We ran r2SCAN meta-GGA on monoclinic AgSb2O6 (space group C2/c) and found that its calculated energy band gap is 0.7 eV.
We ran r2SCAN+rVV10 on monoclinic ZrZnK2Se3S (space group Cm) and found that its shear modulus μ is 22 GPa and its elastic modulus (E) is 56 GPa.
We ran r2SCAN+rVV10 on monoclinic SiHSeF (space group Pm) and found that its formation energy per atom is -1.2 eV atom⁻¹.
We ran r2SCAN meta-GGA on the (011) surface of triclinic Mg3Zn16AlO21H20F19 (space group P1) and found that its surface energy γ is 0.7 J/m^2.
When the (3-1-24) surface of rhombohedral MoPb12KS14 (space group R-3) is calculated with r2SCAN meta-GGA, the ionization energy is 4.1 eV.
When tetragonal GeMoO5 (space group P4/n) is calculated with r2SCAN+U+rVV10, the formation energy per atom is -1.8 eV atom⁻¹.
When the (010) surface of orthorhombic Cu7Se4 (space group Pnma) is calculated with r2SCAN meta-GGA, the surface energy γ is 0.3 J/m^2.
We ran rev-vdW-DF2 on hexagonal Ta3TiS6 (space group P63/mcm) and found that its formation energy per atom is -1.3 eV atom⁻¹.
We ran r2SCAN+D4 on AlAsSe3 (space group C2/m) and found that its ρ_calc is 3.92 g/cc and its ΔE vs. competing phases is 43 meV atom⁻¹.
When NaMg16Zn15Te31F (space group Cm) is calculated with HSEsol, the calculated energy band gap is 2.4 eV.
When the (110) surface of cubic BiRu4Zr3 (space group Im-3m) is calculated with RPBE (remark: on the ZrRu side of (110), nearest to Ru and Zr), the dissociative adsorption barrier of gas-phase N2 (RPBE) is 0.12 eV.
We ran r2SCAN meta-GGA on Pd4Sn (space group I4/m) and found that its shear modulus μ is 39 GPa and its elastic modulus (E) is 109 GPa.
We ran the free ion's multiplets on Tb3BiO6 (space group Ia-3) and found that its theoretical free-ion effective moment per f ion at 300 K is 9.7 μ_B.
We ran r2SCAN meta-GGA on tetragonal Pd4Mn (space group I4/m) and found that its formation energy per atom is -0.3 eV atom⁻¹.
When the (001) surface of tetragonal Sc2Ba3Te2O12 (space group P42/mcm) is calculated with r2SCAN meta-GGA, the surface energy γ is 1.2 J/m^2.
We ran r2SCAN meta-GGA on the (102) surface of tetragonal In6PtPd4Ni13N4 (space group P4/mmm) (spin-paired calculation) and found that its surface energy γ is 1.5 J/m^2.